Calculated properties

an N dangling bond (backed by two Si) with added H near the interface of Si3N4 on the polar faces of Al0.25Ga0.75N, 2.8 Å into the amorphous Si3N4 from interface 1, the metal face, (0001), of Al0.25Ga0.75N against Si3N4 / r²SCAN (remark: one site in one model; one charge is only metastable; the glass itself may hold the carrier; a lower structure may be missing; the carrier is trapped on other atoms nearby; the same calculation in HSE06 missed its lab check) / transition level above valence band of Al0.25Ga0.75N (+1/0): 0.41 eV
H-passivated 2×1 Si(100) surface with each dimer atom capped by a single H, one impact of a neutral 25 eV Kr atom, incident at 0° to the surface normal, trajectory 1.92 Å and 0.14 Å from two Si atoms at depths of 1.2 Å and 2.5 Å below the top respectively, 0 K slab, snapshot at peak projectile force / RPBE on r2SCAN geometries (remark: not checked against measurements; one trajectory, not a mean) / potential energy (relative to the slab at rest and the projectile far away): 11.66 eV
gas-phase ion-pair formation e⁻ + Ge(hmds)2 → Ge(hmds)⁺ + hmds⁻ + e⁻, hmds: bis(trimethylsilyl)amido / PBE0-D3(BJ)//ωB97X-D3(BJ) (remark: not checked against measurements) / thermochemical threshold energy at 0 K: 6.70 eV
the gas-phase dissociation S(NHMe)(NEtMe) → S(NEtMe) + NHMe / B2GP-PLYP-D3(BJ)//ωB97X-D3(BJ) (remark: not checked against measurements) / bond dissociation energy at 0 K: 2.16 eV
*RuCl₂(CO)₃ decomposition to *RuCl₂(CO)₂ + *CO over the Al-terminated (100) facet of RuAl already covered by 13.0 H adatoms per nm², simulation cell of 1.07 nm² in the surface plane / harmonic transition-state theory on optB88-vdW//rev-vdW-DF2 (remark: the same calculation in rev-vdW-DF2 missed its lab check on clean surfaces' barriers; the barrier may be too high, as the path starts above the reactants' lowest state; the layer rearranges into a higher form than its reference, and a lower one may exist; any barrier to entering the layer is left out; may be too fast, as any rise to the separated fragments isn't counted) / log10 of the reaction probability per collision from the gas (300 °C, if the layer doesn't block it): 0.0
gaseous PtBr2(CO)2, name: dibromodicarbonylplatinum / binary-encounter-Bethe (BEB) theory on G0W0 levels//ωB97X-D3(BJ) (remark: not checked against measurements) / peak total electron-impact ionization cross section: 20.4 Å² / electron energy at the peak of the ionization cross section: 72 eV
hafnon (HfSiO₄), pair made of antisite Si on the Hf sublattice and antisite Si on the Hf sublattice, charge -1, spin 1/2, about C1 symmetry, nucleus: O with 2 Si at 1.66 to 1.67 Å and 1 Hf at 2.31 Å, 1.67 Å from the atom with the most spin / PBEsol on HSE06 geometries (remark: this charge is never the stable one) / isotropic ¹⁷O hyperfine coupling a: -36.7 MHz / axial ¹⁷O hyperfine coupling b (A∥ = a + 2b): -6.24 MHz / quadrupole coupling eQVzz/h of ¹⁷O: -4.51 MHz / net spin on the atom (in its Voronoi cell): 0.038 electrons
TiSi2 [Cmcm], Mn migration by the vacancy mechanism, on Ti's site, paired with a vacancy of Ti, axes a < c < b / r²SCAN (remark: not checked against measurements; an upper bound; activation energies built on it missed their lab check) / migration barrier (along [100]): 4.69 eV / upper bound on the migration barrier (within the (010) plane): 5.08 eV / upper bound on the migration barrier (in all three dimensions): 6.61 eV / top of the highest hop in which the guest moves (above the lowest guest-vacancy pair): 3.30 eV
the reaction Mo(C6H6)2* → Mo(cyclo[CCHCHCHCHCH])(C6H6)* + H* on Mo(321) precovered with 10.8 H per nm², 1.67 nm² cell / optB88-vdW//rev-vdW-DF2 (remark: the same calculation in rev-vdW-DF2 missed its lab check on clean surfaces' barriers; the clean surface was searched harder than the layer; it binds differently on the clean surface) / energy of the transition state less that on the clean surface, both relative to the gas: 2.38 eV
monoclinic HfO2 [P21/c], Sn on Hf's site next to Sn on Hf's site, in its lowest form at each charge / HSE (remark: not checked against measurements) / lowest principal value of the elastic dipole (positive if it expands the crystal) (charge 0): -3.2 eV / middle principal value of the elastic dipole (positive if it expands the crystal) (charge 0): -1.4 eV / highest principal value of the elastic dipole (positive if it expands the crystal) (charge 0): 5.0 eV
reaction Al(N(CH3)2)2Br* → Al(N(CH3)2)Br* + N(CH3)2* on Al-terminated D023-ZrAl3(110) / r2SCAN+rVV10//rev-vdW-DF2 (remark: this method puts whole depositions too far uphill) / reaction energy (each species adsorbed separately): -0.33 eV
carbon on the oxygen site with added hydrogen near the interface of a-SiO₂ on a-InGaZnO₄, at a depth of 6.4 Å in amorphous InGaZnO₄ from interface 2 / HISS (remark: one site in one model; includes a wider rearrangement of the stack; an unsure charge correction; its depth differs with its charge; not checked against measurements) / passivation reaction energy (negative if exothermic) exchanging atoms with H2 molecules (Fermi level at mid-gap of amorphous InGaZnO4): -2.08 eV
clean Ir(111) surface, band of the antisymmetric deformation of CH3 bonded to N (the lower in wavenumber of 2 such; one mode per cell) at the reacting site after the step SiMe3* → SiMe2* + Me* (earlier: SiMe3(NMe2) dissociates at its bond to NMe2), lateral cell size 1.0 nm² / GGA-PBEsol (remark: not checked against measurements; the product may have lower forms) / infrared intensity (per cell, field normal to the surface): 0.0 km/mol
initially uncovered monoclinic-phase WO₃ (001) facet following adsorption of 5.5 HBr per square nanometre, lateral cell area of 1.08 nm² / r2SCAN+rVV10 (remark: from a provisional projection) / mean ICOHP of the intact back bonds to O before the modification (surface W bonded to 1 Br of the added atoms): -7.01 eV / mean ICOHP of the intact back bonds to O after the modification (surface W bonded to 1 Br of the added atoms): -7.10 eV
α-quartz SiO2 [P3221], Hf on Si's site next to interstitial F, net spin 0 μB at charge +1 and 1 μB at charge 0, in a metastable form at charge +1 / DD-r2SCAN (remark: the same atoms are lower as another defect; a lower electronic state was found; one vibration describes it poorly; such barriers missed their lab check, and real ones can be far lower) / Marcus capture barrier (electron capture at charge +1): 1.42 eV / classical capture barrier from the configuration-coordinate curves (hole capture at charge 0): 0.39 eV / Marcus capture barrier (hole capture at charge 0): 0.40 eV
amorphous In-Zn mixed oxide with a molar In-to-Zn ratio of 1:5, Zn atom (bonded to 4 O at 1.93 to 2.11 Å), pristine, quenched model 5 / r²SCAN (remark: such values missed their lab check; a learned potential made the glass) / quadrupole coupling C_Q of ⁶⁷Zn: 21.5 MHz / field-gradient asymmetry η: 0.88
gaseous MnCp(CO)(PH3)⁻, doublet, anion of: carbonyl(cyclopentadienyl)(phosphine)manganese / PBE0-D3(BJ)//ωB97X-D3(BJ) (remark: the quartet is spin-contaminated, so the true gap may differ much) / electronic energy of the quartet relative to the doublet: 0.22 eV
amorphous-phase Ga₂O₃, O atom (neighbours Ga at 1.89 Å (which has 3 O), Ga at 1.89 Å (4 O), Ga at 1.97 Å (5 O); 2.98 Å from the defect) at an O vacancy holding one H (charge 0; as H on metal; the missing O was bonded to 3 Ga; nearest metals Ga at 1.8 Å, Ga at 2.3 Å, Ga at 2.8 Å, Ga at 3.1 Å and Ga at 3.6 Å) / r²SCAN (remark: not checked against measurements; a learned potential made the glass; this form is never the stable one in HSE06) / isotropic ¹⁷O hyperfine coupling: -72.0 MHz / principal ¹⁷O hyperfine value (smallest in size): -57.0 MHz / principal ¹⁷O hyperfine value (middle in size): -57.0 MHz / principal ¹⁷O hyperfine value (largest in size): -101 MHz
amorphous In-Ga-Zn oxide (In:Ga:Zn = 1:3:2), nearest metal to an H on metal at an O vacancy holding two H (charge +2) / HSE06 ΔSCF on r2SCAN geometries (remark: not checked against measurements; a learned potential made the glass; without the cell's charged background, about 0.2 eV higher per unit of positive charge; some sites include a lasting rearrangement of the glass) / core-level Ga 2p binding-energy shift (relative to its element's mean in the defect-free film, mean over 7 sites where that is Ga): 0.46 eV / core-level Ga 2p binding-energy shift (relative to its element's mean in the defect-free film, lowest of 7 sites where that is Ga): -0.21 eV / core-level Ga 2p binding-energy shift (relative to its element's mean in the defect-free film, highest of 7 sites where that is Ga): 0.90 eV
clean In₀.₅Ga₀.₅As(110) surface, surface Ga atom (bonded to 2 As, and to 2 F of the adsorbate; 0.2 Å below the adsorbate-free surface's top heavy atom) beside reacted ClF3 (split into Cl (on As and In), F (on Ga), F (on In) and F (on Ga and In)), areal coverage of 0.69 per square nanometer / r2SCAN ΔSCF on r2SCAN+rVV10 geometries (remark: its lab check passed, but had no case like this; the alloy is an ordered stand-in; other products may be lower) / core-level Ga 2p3/2 binding-energy shift (relative to the substrate's own line): 0.05 eV / initial-state part of the Ga 2p3/2 shift (relative to the substrate's own line): -0.82 eV / final-state (screening) part of the Ga 2p3/2 shift (relative to the substrate's own line): 0.87 eV
wurtzite AlN (0001) slab model (space group P63mc, 7 cation layers, no substrate), 2×2 cell, 3 pairs of OH⁻ (+ face) and H⁺ (− face), 1 Al → In per 33 Å² cell, dopants in the outermost cation plane at the + face / r2SCAN on r2SCAN+rVV10 geometries (remark: not checked against measurements) / solution energy (taking up wurtzite InN and giving off wurtzite AlN): -0.470 eV per In
hexagonal La₂O₃ with a bare (0001) surface, surface O atom (bonded to 4 La; 0.7 Å below the adsorbate-free surface's top heavy atom) beside reacted SiHMe3 (split into C3H9Si (on O) and H (on La)), areal coverage of 0.83 per square nanometer / PBEsol ΔSCF on r2SCAN+rVV10 geometries (remark: its lab check passed, but had no case like this; the substrate's O line converged slowly; other products may be lower; a little less sure, as it converged slowly) / core-level O 1s binding-energy shift (relative to the substrate's own line): -0.03 eV
an extra Ni atom in amorphous SiOCN with 11% H, charge +1, Fermi level at mid-gap, mean over cells' lowest sites / PBEsol on r2SCAN geometries (remark: not checked against measurements; the glass is a bond-switching model) / solution energy (against bulk Ni): 2.76 eV / solution energy (against a free Ni atom): -2.70 eV
sphalerite-structure AlN:(Zn,W) with 12.5 at.% Zn and 4.17 at.% W relative to all cations, zero pressure, one Al₄₀Zn₆W₂N₄₈ SQS / LDA (remark: not checked against measurements) / lattice constant a: 4.384 Å
cubic NiAl [Pm3̄m], Ti-O pair (Ti on Al's site and O off-centre on a vacant Ni site), CsCl structure, 108-atom host supercell / PBEsol on rescaled r2SCAN geometries (remark: not checked against measurements; may include binding to the vacancy beside O) / binding energy (of the most stable configuration found, positive if they attract): 0.525 eV
uncovered (111) face of In₂O₃ in its bixbyite form, C atom (bonded to 2 O and C, and to O of the surface) of intact adsorbed acetic acid, areal coverage of 0.56 per square nanometer / PBEsol ΔSCF on r2SCAN+rVV10 geometries (remark: not checked against measurements; at best metastable, as a reacted form is lower) / core-level C 1s binding-energy shift (relative to C bonded to 2 O and C in gaseous AcOH): -1.93 eV
surface reaction ZnF(ads) → Zn(ads) + F(ads) on Pt(111) / harmonic transition-state theory on rev-vdW-DF2 (remark: this method missed its lab check on barriers) / log10 of the forward rate constant in s⁻¹ (200 °C): -1.4 / log10 of the forward rate constant in s⁻¹ (300 °C): 0.9 / log10 of the forward rate constant in s⁻¹ (400 °C): 2.5 / log10 of the backward rate constant in s⁻¹ (300 °C, per site at unit coverages): 11.6
rhombohedral Bi2Te3 [R-3m], Mn on Bi's site / r2SCAN+rVV10 with HSE06 band edges (remark: a further charge may be stable; this method missed its lab check) / highest stable charge: 0.00 e / lowest stable charge: -1 e
clean (100) surface of germanium with p(2×2) ordering of buckled dimers, C atom (bonded to O, and to Ge of the surface) of intact adsorbed CO, areal coverage of 0.78 per square nanometer / PBEsol ΔSCF on r2SCAN+rVV10 geometries (remark: less sure, as electrons probably drifted into a level that the hole pulls down) / core-level C 1s binding energy (from the vacuum level of the adsorbate-free surface, calibrated to one measured line): 291.40 eV
one Mn adatom on the Ta(110) surface biaxially compressed by 1.5% / RPBE (remark: not checked against measurements) / hopping diffusion barrier in the easiest direction: 0.301 eV
monoclinic InGaZnO₄ [P2/m], pair made of antisite Zn on the Ga sublattice and a Ga vacancy, cation-ordered structure, total magnetic moment 3 μB for q = +1 and 2 μB for q = 0, metastable configuration at q = +1 / HSE06 + one-dimensional multiphonon theory (remark: the same atoms are lower as another defect; the carrier changes its orbital on the way; from an extrapolated curve; such values missed their lab check badly, and real capture can be far faster) / direct multiphonon capture cross-section at 300 K (hole capture at charge 0): 3.7e-15 cm² / direct multiphonon capture cross-section at 150 K (hole capture at charge 0): 5.2e-15 cm² / direct multiphonon capture cross-section at 450 K (hole capture at charge 0): 3e-15 cm² / direct multiphonon capture coefficient at 300 K (hole capture at charge 0): 3e-08 cm³/s / activation energy of the capture cross-section near 300 K (hole capture at charge 0): -0.01 eV
clean Si₀.₅Ge₀.₅(100)-p(2×2) with buckled dimers, C atom (bonded to 2 C and N) of intact adsorbed aniline, areal coverage of 0.82 per square nanometer / r2SCAN on r2SCAN+rVV10 geometries (remark: one random arrangement of the alloy; less sure, as electrons probably drifted into a level that the hole pulls down) / Bader charge of C (with the core hole, counting its charge): -0.90 e / adsorbate's gain of Bader electrons with the core hole (which overstates the charge transfer): 0.21